1. indium zinc oxide (amorphous, 5 In per 1 Zn), In atom (bonded to 6 O; to 5 O without the defect; 3.50 Å from the defect) at interstitial H (charge -1; as a hydroxyl; nearest metals Zn at 2.2 Å, In at 2.4 Å, In at 2.5 Å, In at 2.7 Å and In at 3.1 Å): r2SCAN meta-GGA (remark: not checked against measurements; a learned potential made the glass; the structure isn't a minimum in HSE06; it may ionize in a larger cell; metals trap two of the electrons, and in HSE06 such forms are almost never as stable as charge +1; includes a lasting rearrangement of the glass; without the cell's charged background, about 0.2 eV higher per unit of positive charge; with the core hole its sign may differ) In 1s binding energy shift in the initial-state approximation, relative to the In mean in the pristine film -0.13 eV, In 1s binding energy shift in the initial-state approximation, relative to the same atom without the defect -0.54 eV
2. ordered Hf₀.₅Zr₀.₅O₂ [Pc, #7], nearest-neighbor Ti_Hf–Sc_Hf pair, polar orthorhombic phase, Hf and Zr in alternate (001) planes, charge 0, spin 1/2, about C1 symmetry, nucleus: Zr with 7 O at 2.03 to 2.26 Å, 3.16 Å from the atom with the most spin: r²SCAN on HSE06 geometries (remark: not checked against measurements; a lower, rearranged state exists) ⁹¹Zr quadrupole coupling constant CQ -35.4 MHz
3. Wulff shape of zinc blende (F-43m) ZnO, with water at a chemical potential of -1.5 eV from a free molecule's energy at 0 K, built from the faces (110): r²SCAN+rVV10 (remark: not checked against measurements) (110) facet share of the total surface area 100 %
4. luzonite-type Ga₀.₇₅Al₀.₂₅As, Ni_Ga defect, ordered alloy, under the most favorable growth conditions for the defect, Δμ_Ni = -0.36 eV and Δμ_Ga = -0.67 eV relative to the elemental phases: r²SCAN with HSE06 band edges (remark: not checked against measurements) ΔEf(q = 0) with the Fermi energy at the VBM 1.49 eV, ΔEf(q = -1) with the Fermi energy at the VBM 2.05 eV, ΔEf(q = -2) with the Fermi energy at the VBM 3.47 eV, ΔEf(q = -3) with the Fermi energy at the VBM 5.48 eV, defect formation energy at mid-gap 1.22 eV
5. initially bare α-Al2O3(1-102), after replacing 8.2 O per nm² by S, periodic surface cell, 1.22 nm² in area: HSE06//r²SCAN+rVV10 (remark: a rebuilt layer, which a real surface needn't reach) E_HOMO of the slab's top half (vs. vacuum level) -7.35 eV, lowest unoccupied eigenvalue of the upper half of the slab, aligned to the vacuum level -3.27 eV
6. α-cristobalite SiO₂(101) with a single-silanol density of 4.9 nm⁻², reaction O-Ta(NMe2)2(OH)2* + H2O → O-Ta(NMe2)(OH)3* + HNMe2 (co-reactant's ligand exchange; following O-H* + Ta(NMe2)5 → O-Ta(NMe2)4* + HNMe2 and then O-Ta(NMe2)4* + H2O → O-Ta(NMe2)3(OH)* + HNMe2 and then O-Ta(NMe2)3(OH)* + H2O → O-Ta(NMe2)2(OH)2* + HNMe2; the grafted Ta is bonded to one O and one OH of the surface), simulation box cross-sectional area: 1.63 nm2: transition-state theory on HSE06-D3(BJ)//r²SCAN+rVV10 (remark: r2SCAN+rVV10 missed its lab check on barriers; the products lie above the transition state) base-10 logarithm of the forward reaction rate constant (s⁻¹) from the adsorbed complex at 400 °C 9.7
7. clean β-Si₃N₄(0001) surface, reacted SF6 (split into F2S (on N) and 4 × F (on Si)), at a coverage of 0.67/nm²: r²SCAN on r²SCAN+rVV10 geometries (remark: the surface is metastable, as it has a lower form; other products may be lower) vacuum-level shift upon adsorption (vs. the adsorbate-free surface) 0.30 eV
8. clean GaAs(111)A-2×2, reaction H2O(g) → OH* + H* (dissociative adsorption; OH goes to the Ga atom and H to the As atom) at two bonded surface atoms (bare Ga and bare As), 1.66 nm² cell: transition-state theory on RPBE//r²SCAN+rVV10 (remark: r2SCAN+rVV10 missed its lab check on barriers) log10 r (r in s⁻¹ per free site), from the gas phase at 1 Torr and 400 °C -5.9, log10 r (r in s⁻¹ per free site), from the gas phase at 1 Torr and 550 °C -4.3, log10 r (r in s⁻¹ per free site), from the gas phase at 1 Torr and 700 °C -3.2
9. CH₃C(O)CHCCH₂ on Al/Cu-terminated η2-CuAl(001) (axis setting b < c < a): RPBE//rev-vdW-DF2 (remark: the same calculation in rev-vdW-DF2 missed its lab check on binding energies) adsorption Gibbs free energy ΔG_ads(T, p) at T = 200 °C and p = 10 Pa, harmonic approximation -0.58 eV, adsorption Gibbs free energy ΔG_ads(T, p) at T = 300 °C and p = 10 Pa, harmonic approximation -0.27 eV, adsorption Gibbs free energy ΔG_ads(T, p) at T = 400 °C and p = 10 Pa, harmonic approximation 0.03 eV
10. reaction Ir(EtCp)(CO)2* → Ir(EtCp)(CO)* + CO* on Ir(111) precovered with 5.6 CO per nm², slab area 1.61 × 10⁻¹⁴ cm² per cell: harmonic transition-state theory on rev-vdW-DF2 (remark: this method missed its lab check on clean surfaces' barriers; may be too fast, as any rise to the separated fragments isn't counted) lg(k_fwd/s⁻¹) at 200 °C 12.4, lg(k_fwd/s⁻¹) at 300 °C 12.4, lg(k_fwd/s⁻¹) at 400 °C 12.4
11. In₀.₅Ga₀.₅As(110) (clean surface), O atom (bonded to O, and to As of the surface) of intact adsorbed O2, at a coverage of 0.69/nm²: r²SCAN+rVV10 (remark: the alloy is an ordered stand-in; a bond of the surface opens) bonded O–O distance 1.50 Å, bond length between adsorbate O and surface As 1.86 Å, height above the topmost non-hydrogen atom of the adsorbate-free surface 0.1 Å
12. an N dangling bond (backed by two Al and one Ga) with S in place of the N near the interface of SiO2 on the polar faces of Al0.25Ga0.75N, 1.0 Å into the Al0.25Ga0.75N from interface 2, the N face, (000-1), of Al0.25Ga0.75N against SiO2: HSE06 hybrid DFT (remark: one site in one model; not checked against measurements) passivation reaction energy (negative if exothermic) exchanging atoms with orthorhombic S8 and N2 molecules (Fermi level at mid-gap of Al0.25Ga0.75N) -1.10 eV